Q: What does LAK give for triclinic Hg$_2$Mg$_4$S$_3$Te$_3$ (P1) (remark: doubtful: it includes the strain energy of another functional's geometry)?
A: The energy relative to the composition-weighted average of Mg$_2$HgTe$_3$ and Mg$_2$HgS$_3$ in their Cc forms is 54.08 meV per atom.